{"compound": "rhombohedral LAO", "space_group": "R-3c", "system": "N_O-N_O associate, charge +3, C1 symmetry, local vibrational mode: the only one, mainly a stretch of N-N", "method": "DFT-r2SCAN", "fraction of the mode's kinetic energy on one of the two N atoms of the defect": 0.52, "modal KE fraction on the other defect N": 0.48, "angle between the c axis and the displacement of one of the two N atoms in the defect [°]": 35}
{"compound": "wurtzite GaN", "space_group": "P63mc", "system": "Ca on Ga's site next to interstitial F, charge -2, Cs symmetry, local vibrational mode: the 6th highest of 8 found about its light atoms, in a phonon gap", "method": "DFT-r2SCAN", "remark": "further local modes may be missing", "kinetic energy distribution (KED) fraction for the F atom in the defect": 0.27, "normalized kinetic energy distribution (KED) weight in the mode for a neighboring N atom 2.40 Å away from the defect's F": 0.25, "largest single-atom fractional contribution to the kinetic energy of the mode among 3 nearby nitrogen atoms": 0.09, "modal KE fraction (nearby N, 2nd highest value of 3)": 0.09, "mode kinetic energy fraction on the 3rd-largest contributor of 3 nearby N atoms": 0.07, "fractional contribution to the mode kinetic energy from a Ca neighbour 2.07 Å away from the F of the defect": 0.04}
{"compound": "orthorhombic hafnia (HfO2)", "space_group": "Pca21", "system": "C_O-Sc_Hf associate, charge +3, at a 3-fold site of O, C1 symmetry, local vibrational mode: the 2nd highest of 3, an asymmetric O-C-O stretch", "method": "DFT-r2SCAN", "kinetic energy distribution (KED) fraction for the C atom in the defect": 0.65, "normalized kinetic energy distribution (KED) weight in the mode for a neighboring O atom 1.33 Å away from the defect's C": 0.24, "normalized kinetic energy distribution (KED) weight in the mode for a neighboring O atom 1.31 Å away from the defect's C": 0.09}
{"compound": "zinc-blende InP", "space_group": "F-43m", "system": "Mg on In's site next to P on In's site, charge 0, C1 symmetry, local vibrational mode: the 5th highest of 12 found about its light atoms, mostly of atoms other than the defect's P and Mg, in a phonon gap", "method": "DFT-r2SCAN", "remark": "further local modes may be missing", "modal kinetic energy fraction (one P at 2.25 Å from the defect P)": 0.30, "modal kinetic energy fraction (one P at 2.31 Å from the defect P)": 0.25, "modal kinetic energy fraction (one P at 2.30 Å from the defect P)": 0.13, "kinetic energy distribution (KED) fraction for the Mg atom in the defect": 0.04, "fractional contribution to the mode kinetic energy from a P neighbour 2.55 Å away from the Mg of the defect": 0.03, "kinetic energy fraction of the mode localized on the larger contributor of the 2 P neighbors at 2.51 Å from the defect Mg": 0.03}
{"compound": "hexagonal germania", "system": "H_i center, charge +1, C1 symmetry, local vibrational mode: the 2nd highest of 3, a bend or wag of H across its bond to O", "method": "DFT-r2SCAN", "kinetic energy distribution (KED) fraction for the H atom in the defect": 0.91, "normalized kinetic energy distribution (KED) weight in the mode for a neighboring O atom 0.99 Å away from the defect's H": 0.08, "vibration angle of the defect's H atom with respect to the c-axis [°]": 55}
{"compound": "4H-silicon carbide", "space_group": "P63mc", "system": "C_Si-C_Si associate, 4H polytype, charge +1, C1 symmetry, local vibrational mode: the 5th highest of 5, in a phonon gap", "method": "DFT-r2SCAN", "modal kinetic energy fraction (one C at 1.68 Å from the defect C)": 0.38, "modal kinetic energy fraction (one C at 1.69 Å from the defect C)": 0.22, "squared mass-weighted eigenvector weight on the defect's C having the longer C-C nearest-neighbor distance": 0.14}
{"compound": "zinc telluride (ZnTe)", "system": "P_Te-H_i associate, charge 0, C3v symmetry, local vibrational mode: the 7th highest of 7 found about its light atoms, mostly of atoms other than the defect's H and P, in a phonon gap", "method": "DFT-r2SCAN", "remark": "the defect has a further local mode, which wasn't calculated", "mode KE fraction on one Zn at 2.35 Å from defect P (max. of 3 values)": 0.16, "kinetic energy fraction of the mode localized on the 2nd largest contributor of the 3 Zn neighbors at 2.35 Å from the defect P": 0.14, "fraction of the mode's kinetic energy on a Zn atom 2.35 Å from the defect's P atom (3rd largest fraction among 3 such atoms)": 0.12, "largest single-atom fractional contribution to the kinetic energy of the mode among 4 nearby tellurium atoms": 0.07, "modal KE fraction (nearby Te, 2nd highest value of 4)": 0.04, "mode kinetic energy fraction on the 3rd-largest contributor of 4 nearby Te atoms": 0.04}
{"compound": "alpha-aluminum oxide", "space_group": "R-3c", "system": "C_Al-C_Al associate, charge +4, Ci symmetry, local vibrational mode: the 2nd highest of 6, shared by the defect's C and C", "method": "DFT-r2SCAN", "modal KE fraction on the other defect C": 0.38, "fraction of the mode's kinetic energy on one of the two C atoms of the defect": 0.33, "fraction of the mode's kinetic energy on an O atom 1.26 Å from the defect's C (larger fraction of 2 such atoms)": 0.13, "proportion of the vibrational mode's kinetic energy carried by an O neighbour 1.26 Å away from the C of the defect (lesser share of 2 such neighbours)": 0.12, "tilt of the oscillation direction away from the c-axis for the other C atom of the defect complex [°]": 84}
{"compound": "gallium(III) phosphide (GaP)", "system": "N_P-Si_Ga associate, charge -1, Cs symmetry, local vibrational mode: the 3rd highest of 8, in a phonon gap", "method": "DFT-r2SCAN", "fractional contribution to the mode kinetic energy from a P neighbour 2.43 Å away from the Si of the defect": 0.03}
{"compound": "magnesia (MgO)", "system": "Ti_Mg-H_i associate, charge +1, C3v symmetry, local vibrational mode: the 2nd highest of 2, 2-fold degenerate", "method": "DFT-r2SCAN", "kinetic energy distribution (KED) fraction for the H atom in the defect": 0.96}
{"compound": "bixbyite yttria", "system": "Si_Y-V_O associate, charge +3, C1 symmetry, local vibrational mode: the highest of 4", "method": "DFT-r2SCAN", "kinetic energy distribution (KED) fraction for the Si atom in the defect": 0.45, "fraction of the mode's kinetic energy on an O atom 1.67 Å from the defect's Si (larger fraction of 2 such atoms)": 0.29, "proportion of the vibrational mode's kinetic energy carried by an O neighbour 1.67 Å away from the Si of the defect (lesser share of 2 such neighbours)": 0.21, "angle of the mode eigenvector to a ⟨110⟩ axis at the defect's silicon atom [°]": 1}
{"compound": "gallium(III) arsenide (GaAs)", "system": "N_As-S_As associate, charge +1, Cs symmetry, local vibrational mode: the 3rd highest of 3", "method": "DFT-r2SCAN", "remark": "the cell may be too small", "kinetic energy distribution (KED) fraction for the N atom in the defect": 0.94, "angle of the mode eigenvector to a ⟨111⟩ axis at the defect's nitrogen atom [°]": 1}